Computed values

- non-crystalline InGaZnO4, Zn atom (bonded to 4 O; 3.25 Å from the defect) at an O vacancy holding one H (charge +1; as H on metal; the missing O was bonded to 1 Ga and 2 Zn; nearest metals Ga at 1.7 Å, Zn at 2.2 Å, Zn at 2.3 Å, Ga at 3.2 Å and Ga at 3.4 Å): r²SCAN (remark: such values missed their lab check; a learned potential made the glass) quadrupole coupling C_Q of ⁶⁷Zn 17.4 MHz, field-gradient asymmetry η 0.08
- amorphous 1:1:2 indium-gallium-zinc oxide, Zn atom (bonded to 4 O at 1.95 to 2.10 Å), defect-free, quenched sample 6: r²SCAN (remark: such values missed their lab check; a learned potential made the glass) quadrupole coupling C_Q of ⁶⁷Zn 23.9 MHz, field-gradient asymmetry η 0.69
- amorphous In-Ga-Zn oxide (In:Ga:Zn = 1:3:2), Zn atom (bonded to 5 O; to 4 O without the defect; 3.91 Å from the defect) at an O vacancy (charge 0; the missing O was bonded to 1 In, 1 Ga and 1 Zn; nearest metals Zn at 1.5 Å, Ga at 1.6 Å, In at 2.5 Å, Ga at 3.1 Å and Ga at 3.1 Å): LAK on r2SCAN geometries (remark: such values missed their lab check; a learned potential made the glass; the sign means little, as η is near 1) quadrupole coupling C_Q of ⁶⁷Zn -10.4 MHz
- amorphous In-Zn oxide (In:Zn = 1:3), Zn atom (bonded to 4 O; 3.15 Å from the defect) at interstitial H (charge -1; as H on metal; nearest metals Zn at 1.7 Å, Zn at 1.7 Å, Zn at 2.6 Å, In at 3.0 Å and Zn at 3.1 Å): HSE06 on r2SCAN geometries (remark: such values missed their lab check; a learned potential made the glass; usually not the lowest form at this charge; includes a lasting rearrangement of the glass) quadrupole coupling C_Q of ⁶⁷Zn -15.6 MHz
- amorphous 2:1:3 indium-gallium-zinc oxide, Zn atom (bonded to 4 O; 3.52 Å from the defect) at an O vacancy holding one H (charge +1; as H on metal; the missing O was bonded to 2 In and 1 Zn; nearest metals Zn at 1.8 Å, In at 2.0 Å, In at 2.3 Å, In at 3.3 Å and Zn at 3.5 Å): r²SCAN (remark: such values missed their lab check; a learned potential made the glass) quadrupole coupling C_Q of ⁶⁷Zn 23.6 MHz, field-gradient asymmetry η 0.60
- amorphous 1:3:6 indium-gallium-zinc oxide, Zn atom (with a share of the trapped electrons; neighbours O at 1.93 and 1.98 Å; nearest metal Zn at 2.47 Å; 1.63 Å from the defect) at an O vacancy holding one H (charge -1; as H on metal; the missing O was bonded to 1 Ga and 3 Zn; nearest metals Zn at 1.4 Å, Zn at 1.4 Å, Zn at 1.6 Å, Zn at 3.4 Å and Zn at 3.4 Å): LAK on r2SCAN geometries (remark: such values missed their lab check; a learned potential made the glass; metals trap two of the electrons, and in HSE06 such forms are almost never as stable as charge +1) quadrupole coupling C_Q of ⁶⁷Zn 45.3 MHz, field-gradient asymmetry η 0.35
- amorphous indium zinc oxide with an atomic In:Zn ratio of 1:1, Zn atom (bonded to 4 O; 3.04 Å from the defect) at interstitial H (charge -1; as a hydroxyl; nearest metals Zn at 2.0 Å, In at 2.4 Å, In at 2.7 Å, In at 2.7 Å and In at 3.0 Å): HSE06 on r2SCAN geometries (remark: such values missed their lab check; a learned potential made the glass; metals trap two of the electrons, and in HSE06 such forms are almost never as stable as charge +1) quadrupole coupling C_Q of ⁶⁷Zn 35.7 MHz
- amorphous 4:2:3 indium-gallium-zinc oxide, Zn atom (bonded to 4 O at 1.93 to 2.00 Å), defect-free, quenched sample 6: HSE06 on r2SCAN geometries (remark: such values missed their lab check; a learned potential made the glass) quadrupole coupling C_Q of ⁶⁷Zn 14.3 MHz